{"formula": "MgCdZnSe3", "sg": "P3m1", "case": "in the unit cell of MgCdZnS3", "xc": "HSE06@PBE", "theoretical smallest valence-to-conduction band gap at the same k-point [eV]": 2.459}